Computed values

TaCu2In (No. 225) by GGA-PBEsol → DOS within ~0.2 eV of EF 0.486 states/eV per atom, ⟨vF⟩ 3.608 10⁵ m/s
NiCu4Sn (No. 216) by PET-OMat-S (machine-learned potential) → aggregate compressional wave velocity VP 4.364 km/s, polycrystalline transverse sound velocity 1.900 km/s, Debye temperature (elastic) 268.4 K
rock-salt HfC (Fm-3m) by r2SCAN+SOC → average volume per atom 12.5 Å^3/atom
NaK2AgO2 (I4/mmm) by r2SCAN+D3(BJ) → calculated band gap Eg 1.51 eV
Pb3Ge5 (No. 160), fixed Sn3Ge5 cell by GGA-PBEsol → DOS within ~0.2 eV of EF 0.251 states/eV per atom
Ti2Ru3PtAl2 (I-4m2) by r²SCAN → DOS within ~0.2 eV of EF 0.060 states/eV per atom
CsKPbF6 (No. 156) by vdW-DF3-opt2 (remark: doubtful) → hole eff. mass (directional harmonic avg.) 4.722 m0
La2PdZnAs2O2 (No. 115) by rev-vdW-DF2 → calculated band gap Eg 0.00 eV
CoIrGe2 (Pmc21) by GGA-PBEsol → enthalpy of formation -0.31 eV per atom
SrCa3Cu (No. 221), fixed SrCa3Pt cell by r²SCAN (remark: doubtful) → DOS within ~0.2 eV of EF 1.065 states/eV per atom
SnO (No. 31), under biaxial strain of -1% in the (001) plane by DD-r2SCANH → calculated band gap Eg 2.43 eV; vs observed: unstrained SnO (P4/nmm): band gap 0.7 eV
VIn3O4Cl4 (No. 42) by MACE-MPA-0+D3(BJ) (machine-learned potential) → average volume per atom 19.3 Å^3/atom
La2Hf2O7 (No. 12) by HSE06 → average volume per atom 17.9 Å^3/atom
CaZnGe (No. 129) by HSE06 → enthalpy of formation -0.52 eV per atom
HHgCl3 (No. 2) by LDA → enthalpy of formation -0.73 eV per atom
Ta2WTi2 (I4mm) by GGA-PBEsol (remark: without LO-TO splitting) → maximum zone-center phonon frequency (no LO-TO splitting) 236 cm-1
TiSn2C3 (No. 186) by WC (remark: doubtful: it includes the strain energy of another functional's geometry) → enthalpy of formation 0.48 eV per atom
V7Ge (No. 200) by r²SCAN → cell parameter a 4.740 Å, mass density 6.691 g cm⁻³, average nearest-neighbour interatomic distance 2.398 Å
Sr2SbSnP (No. 11) by r2SCAN+D3(BJ) (remark: doubtful: it includes the strain energy of another functional's geometry) → enthalpy of formation -0.94 eV per atom
BaInFeF6 (No. 156) by r2SCAN-L → average volume per atom 14.8 Å^3/atom
Sc3NiCu2 (No. 65), under biaxial strain of -1.5% in the (001) plane by HSE06 → average volume per atom 16.5 Å^3/atom
Nb2V3Fe (R-3m), +1.5% biaxial strain in the (0001) plane by r²SCAN → lowest Γ-point phonon frequency excluding acoustic modes (imaginary reported as negative) 129.7 cm-1
Rb2KPdCl5F (No. 8) by GGA-PBEsol → calculated band gap Eg 0.00 eV
Li3VS2Se2 (No. 35) by GGA-PBEsol → relative permittivity εr (electronic contribution, averaged over directions) 3.511, directionally averaged long-wavelength refractive index 1.874
NaLiCdO2 (No. 156), +3% biaxial strain in (11-20), no Poisson relaxation by GGA-PBEsol (remark: without LO-TO splitting) → maximum zone-center phonon frequency (no LO-TO splitting) 478 cm-1
Li2CdSnS4 (I-42m), -3% biaxial strain in the (001) plane by r²SCAN → ε⊥ (normal to the (001) plane) 3.895 %
Ca3GeO (No. 74), under biaxial strain of +0.75% in the (001) plane by r²SCAN → strain energy per atom 1.057 meV atom⁻¹, avg. in-plane stress (+ = tension) 1.067 GPa
Ag3SO4F (P-43m) by GGA-PBEsol → hole eff. mass (directional harmonic avg.) 1.321 m0, Hill-averaged shear modulus GH 3.46 GPa, VRH Young's modulus 10.22 GPa, second-order elastic constant C11 79.67 GPa, second-order elastic constant C12 71.72 GPa
MoNi (No. 123), fixed MoIr cell by r2SCAN+rVV10 (remark: doubtful: the cells may be in different spin or electronic states, so their differences needn't come from the stated change) → in-plane ρλ product 6.137 10⁻¹⁶ Ω m², ρ0 × λ (∥ c) 9.823 10⁻¹⁶ Ω m²
Cd3Mg3Se5Te (P3m1) by GGA-PBEsol (remark: without LO-TO splitting) → maximum zone-center phonon frequency (no LO-TO splitting) 316 cm-1
2H-BaNiO3 (No. 194), under biaxial strain of -1.5% in the (10-10) plane by GGA-PBEsol (remark: doubtful) → relative permittivity εr (electronic contribution, averaged over directions) 6.361, directionally averaged long-wavelength refractive index 2.522
Co2FeSn (No. 123) by PET-OMat-S (machine-learned potential) → enthalpy of formation 0.05 eV per atom